First-principles data

Q: What does rev-vdW-DF2 give for a bilayer of ZrSSe (S-Zr-Se from the bottom) on SnS2 in AbC CbA stacking (sites lettered from the bottom, anions in capitals, strained to a common lattice) (remark: not checked against measurements; sensitive to the choice of valence shells)?
A: The energy relative to AbC AcB stacking is 62.47 meV per unit cell and the interlayer spacing between the facing atomic planes is 3.543 Å.